Computed values

Q: What does r2SCAN+rVV10//rev-vdW-DF2 give for RuCl2* + H* -> RuCl* + HCl* on Al/Ru-terminated RuAl (110) (remark: the same calculation in rev-vdW-DF2 missed its lab check; the barrier may be too low, as DFT didn't follow the whole path; the saddle is mainly another motion than the bond's breaking; the slab's lower magnetic state isn't used)?
A: The activation barrier with respect to the separately adsorbed reactants is 2.22 eV.

Task: estimate the HSE06 on r2SCAN geometries result for an O atom (bonded to 3 In; to 4 In without the defect; 1.77 Å from the defect) at an O vacancy (charge +2; the missing O was bonded to 2 In and 1 Ga; nearest metals Ga at 2.1 Å, In at 2.4 Å, In at 2.4 Å, Zn at 2.9 Å and In at 3.5 Å) in amorphous InGaZnO_x (In/Ga/Zn molar ratio 10/1/1) (remark: such values missed their lab check; a learned potential made the glass).
Answer: ¹⁷O quadrupole coupling constant (C_Q) 4.55 MHz

Task: estimate the LC-ωPBE-D3(BJ)/SMD//B3LYP-D4 result for the aqueous cleavage of the Si-O bond of Si(CH3)2-O in the ring Si(CH3)2O(SiH2O) (a cluster model of a low-k organosilicate) by water (helped by H3PO4) (3 further explicit waters, etchant at 1 mol/L, associative path) (remark: this method missed its lab check).
Answer: Gibbs free energy of the reactant complex relative to the separated reactants at 25 °C 21.8 kJ mol⁻¹, G(adduct intermediate) − G(separated reactants) at 25 °C 36.3 kJ mol⁻¹ and relative Gibbs energy of TS2 at 25 °C (Si-O cleavage and 2 H transfers, separated reactants set to zero) 43.5 kJ mol⁻¹

Task: estimate the r2SCAN-D4/SMD//B3LYP-D4 result for the OH⁻-mediated aqueous cleavage of the Ge-Ge bond of Ge(OH)-Ge at a cage corner, in a ten-atom germanium cluster model capped with H mimicking a (111) face (3 further explicit waters, etchant at 1 mol/L, direct path with no adduct) (remark: this method missed its lab check).
Answer: Gibbs free energy of the reactant complex relative to the separated reactants at 25 °C 4.6 kJ mol⁻¹, Gibbs free energy of the intermediate (bond cleaved, new group on the central atom) relative to the separated reactants at 25 °C 55.8 kJ mol⁻¹, ΔG of TS2 vs. separated reactants (H transfer, 25 °C) 76.2 kJ mol⁻¹ and Gibbs energy ΔG of the post-reactive complex relative to the reactants at infinite separation (25 °C) 28.3 kJ mol⁻¹

Q: What does r2SCAN on HSE06 geometries give for Ti incorporated on the Hf sublattice paired with an O vacancy in zircon-type hafnium orthosilicate (charge -2, spin 1, about Cs symmetry, nucleus: Ti with 6 O at 2.21 to 2.55 Å, part of the defect and with the most spin) (remark: transition-metal guests' couplings missed their lab check; the orbital term is left out, and may be large; in a test radical the isotropic part was over 25% off the all-electron value)?
A: The ⁴⁷Ti anisotropic hyperfine coupling b (A∥ = a + 2b) is -5.57 MHz.

Task: estimate the rev-vdW-DF2 on r2SCAN+rVV10 geometries result for one N2 molecule on a suspended 1H-MoS2 monolayer with a MoS₆ vacancy (one Mo plus its six S neighbours) (in its physisorption well) (remark: the molecule can also react with the sheet).
Answer: total magnetic moment μ_tot (spin contribution) 6 Bohr magnetons

Q: What does r2SCAN molecular dynamics give for the recoil ejection of GaCl from the surface of rearranged form of bare β-Ga2O3(010), then modified (O replaced by 2 Cl: 0.7 per nm²) (kick along the outward normal to the group GaCl as a whole with ligands that it shared with its neighbours, which has 3 Ga-O and 1 Cl-Ga bonds to the surface and whose Ga lies 0.93 Å below the highest atom, 1.37 nm² cell at 0 K, one trajectory after a recoil of 10.31 eV, the departing fragment being the kicked atoms with any ligands that hung on them, less any that have broken away)?
A: The Δz of the departing fragment at 148.15 fs is 3.53 angstrom and the Δz of the departing fragment at 193.15 fs is 4.03 angstrom.

Q: What does r2SCAN on HSE06 geometries give for Zr incorporated on the Hf sublattice paired with an O vacancy in HfO2 (hafnium dioxide) (space group Pca21, #29) (charge +1, spin 1/2, on the O site with 3 Hf at a mean 2.10 Å, about C1 symmetry, nucleus: Hf with 6 O at 2.01 to 2.22 Å, 3.92 Å from the atom with the most spin) (remark: the electron may be partly the host's own; the isotropic part lacks core polarization)?
A: The isotropic component of the ¹⁷⁷Hf hyperfine tensor is 49.5 MHz and the ¹⁷⁷Hf anisotropic hyperfine parameter b (A∥ = a + 2b) is 6.94 MHz.

Task: estimate the HSE06 result for Be on B's site next to Be on B's site in h-BN (space group P63/mmc) (at the measured lattice, charge 0, spin 1, about C1 symmetry, nucleus: N with 2 B at 1.42 to 1.43 Å and 1 Be at 1.60 Å, 2.54 Å from the atom with the most spin).
Answer: ¹⁴N principal hyperfine coupling constant (smallest in magnitude) 4.89 MHz, nitrogen-14 hyperfine interaction tensor eigenvalue with the middle absolute value 5.22 MHz, largest-magnitude principal component of the nitrogen-14 hyperfine interaction 16.9 MHz and part of the ¹⁴N hyperfine constant a_iso due to core-electron spin polarization -3.96 MHz

Task: estimate the r2SCAN on PBEsol geometries result for Ge solute substituting for Nb at the edge dislocation with Burgers vector 1/2⟨111⟩ in Nb (niobium metal) (space group Im-3m, #229) (Burgers vector 1/2⟨111⟩, line along ⟨112⟩, glide plane (110), one defect per 8.0 Å of line) (remark: this method missed its lab check in other metals).
Answer: segregation energy to the dislocation, sign chosen so that positive means attraction 0.58 eV

Q: What does r2SCAN give for an In atom (with a share of the trapped electrons; neighbours O at 2.10, 2.14 and 2.34 Å; H at 2.43 Å; nearest metal Ga at 2.48 Å; 1.84 Å from the defect) at an O vacancy holding one H (charge -1; as H on metal; the missing O was bonded to 1 In and 2 Ga; nearest metals In at 1.8 Å, Ga at 2.0 Å, Ga at 2.2 Å, Ga at 3.3 Å and Ga at 3.5 Å) in amorphous In-Ga oxide (In:Ga = 1:5) (remark: not checked against measurements; a learned potential made the glass; metals trap two of the electrons, and in HSE06 such forms are almost never as stable as charge +1; without the cell's charged background, about 0.2 eV higher per unit of positive charge; with the core hole its sign may differ)?
A: The initial-state ΔBE(In 1s) vs. the In mean in the defect-free film is 0.41 eV and the initial-state chemical shift of the In 1s XPS binding energy from the same atom's defect-free value is 0.18 eV.

Q: What does LAK on r2SCAN geometries give for a Ga atom (with a share of the trapped electrons; neighbours O at 1.88, 1.90 and 1.94 Å; nearest metal Zn at 2.53 Å; 1.61 Å from the defect) at an O vacancy (charge 0; the missing O was bonded to 1 Ga and 3 Zn; nearest metals Ga at 1.6 Å, Zn at 1.6 Å, Zn at 2.1 Å, Zn at 2.4 Å and Ga at 3.4 Å) in amorphous InGaZnO_x (In/Ga/Zn molar ratio 1/3/6) (remark: such values missed their lab check; a learned potential made the glass)?
A: The quadrupole interaction constant C_Q of the ⁷¹Ga nucleus is -12.4 MHz and the EFG asymmetry parameter η is 0.35.

Q: What does RPBE//rev-vdW-DF2 give for NH3 on Ru(10-15) in the presence of preadsorbed Cp (1.8 × 10¹⁴ cm⁻²) (1.69 nm² cell) (remark: the same calculation in rev-vdW-DF2 missed its lab check on clean surfaces; the clean surface's cell may differ in width)?
A: The shift in adsorption energy vs. the clean surface (positive if weaker) is 0.44 eV.

Q: What does PBEsol (partly with r2SCAN force constants) + T-matrix and Boltzmann transport give for Ir incorporated on the Ge sublattice in zinc-blende GeSi (space group F-43m, #216) (ordered model, neutral, 1 unpaired electron) (remark: the same calculation in r2SCAN missed its lab check; leaves out scattering by the defect's spin or reorientation; from a small supercell, whose images affect the defect strongly; the real, disordered material conducts heat much less well)?
A: The κL at 300 K with 1 × 10¹⁷ defects/cm³ is 107 W/mK, the lattice thermal conductivity κL (300 K, 1e18 defects/cm³) is 95.3 W/mK, the lattice heat conductivity for 1 × 10¹⁹ defects per cubic centimeter at 300 K is 66.8 W/mK and the κph (T = 300 K, N_def = 1 × 10²⁰ cm⁻³) is 31.1 W/mK.

Task: estimate the r2SCAN with half a core hole result for an O atom (neighbours Ga at 1.83 Å (which has 4 O), Ga at 1.88 Å (4 O), Zn at 2.06 Å (4 O); 2.06 Å from the defect) at an O vacancy (charge +2; the missing O was bonded to 3 Ga; nearest metals Ga at 2.1 Å, Ga at 2.1 Å, Ga at 2.6 Å, Ga at 2.8 Å and Zn at 2.9 Å) in gallium zinc oxide (amorphous, 2 Ga per 1 Zn) (1 eV broadening, energy scale calibrated to ZnO's measured peak) (remark: such values missed their lab check; a learned potential made the glass).
Answer: O K-edge absorption threshold (taken at a cross-section of 0.25 Mb) 532.44 eV, O K-edge absorption centroid position in the 528–548 eV window 538.91 eV and O K-edge absorption peak energy (single peak) 537.7 eV

Q: What does harmonic transition-state theory on r2SCAN+rVV10//rev-vdW-DF2 give for the reaction HI* + O* → OH* + I* on Mo(110) precovered with 10.7 O per nm² (1.12 nm² cell) (remark: the same calculation in rev-vdW-DF2 missed its lab check on clean surfaces' barriers; the layer has a lower arrangement that the search missed)?
A: The log10(kf/s⁻¹) at 200 °C, per site at unit coverages is 5.6, the log10(kf/s⁻¹) at 300 °C, per site at unit coverages is 6.8, the log10(kf/s⁻¹) at 400 °C, per site at unit coverages is 7.7 and the common logarithm of the rate constant of the back reaction in s⁻¹ per site, at 300 °C and unit coverages is -3.7.